1. intermetallic Nb11W5 (space group Pm-3m), V_W⁰ defect (site 2 of 3), 32-atom simulation cell, W-rich chemical potentials: HSE (remark: doubtful: it includes the strain energy of another functional's geometry) ΔEf 3.66 eV
2. zinc-blende InP, O_i⁰ defect, 32-atom simulation cell, In-rich chemical potentials: SevenNet-l3i5 (machine-learned potential) ΔEf -0.95 eV
3. SnGeSi2Se8 (space group C2), V_Se⁰ defect (site 3 of 4), relative to the pure elements, supercell of 48 atoms: r²SCAN+D3(BJ)-ATM ΔEf 1.71 eV
4. Nb6WC2N5 (space group P1), V_Nb⁰ defect (site 5 of 6), relative to the pure elements, supercell of 28 atoms: r²SCAN+SOC (remark: doubtful: it includes the strain energy of another functional's geometry) ΔEf 5.11 eV
5. NaBa3SbO6 (space group R-3c), Na_Sb⁰ defect, relative to the pure elements, supercell of 44 atoms: HSE (remark: doubtful: it includes the strain energy of another functional's geometry) ΔEf 9.04 eV
6. BiSO (space group I4/mmm), V_O⁰ defect, relative to the pure elements, supercell of 30 atoms: LDA (remark: doubtful: it includes the strain energy of another functional's geometry) ΔEf 3.73 eV
7. Au4In5Sn3 (space group Fmm2), neutral In vacancy (site 1 of 3), 24-atom cell, from the pure elements: PET-OMat-S (machine-learned potential) ΔEf 0.62 eV
8. ruthenium platinum nickel silicide RuPtNi2Si8 (space group P-1), V_Ni⁰ defect, relative to the pure elements, supercell of 36 atoms: r²SCAN ΔEf 2.82 eV
9. intermetallic SrZnBi2 (space group I4/mmm), C_i⁰ defect, relative to the pure elements, supercell of 32 atoms: PET-OMat-S (machine-learned potential) (remark: doubtful: it relaxed to a cell whose proportions differ from the given one's by over 8%) ΔEf 3.79 eV
10. intermetallic MgPt3 (space group Cmmm), Mg_Pt⁰ defect (next to 4 Mg and 8 Pt), 32-atom simulation cell, Pt-rich chemical potentials: GGA-PBEsol ΔEf 1.70 eV
11. intermetallic Mg2Au9 (space group P-1), V_Au⁰ defect (site 1 of 5), 33-atom simulation cell, Mg-rich chemical potentials: GGA-PBEsol ΔEf 0.48 eV
12. intermetallic ZrV4Ru5 (space group P4/mmm), v_Zr⁰ defect, relative to the pure elements, supercell of 40 atoms: r²SCAN+rVV10 ΔEf 3.29 eV
13. NaAgCl6 (space group P-1), neutral Na interstitial, 32-atom cell, from the pure elements: LDA (remark: doubtful: it includes the strain energy of another functional's geometry) ΔEf -3.19 eV
14. tantalum aluminum germanide Ta6AlGe (space group Pm-3), C_i⁰ defect, relative to the pure elements, supercell of 32 atoms: GGA-PBEsol ΔEf 0.96 eV
15. SnGe7Se8 (space group Pm), neutral Ge vacancy (site 1 of 7), 32-atom cell, from the pure elements: rVV10 (remark: doubtful: the cells may differ in a second way, such as a distortion that only some of them made, so their differences needn't come from the stated change) ΔEf 1.43 eV
16. intermetallic Ba2Pt3PdZn4 (space group P-4m2), V_Zn⁰ defect (site 3 of 3), relative to the pure elements, supercell of 30 atoms: HSE (remark: doubtful: it includes the strain energy of another functional's geometry) ΔEf 1.21 eV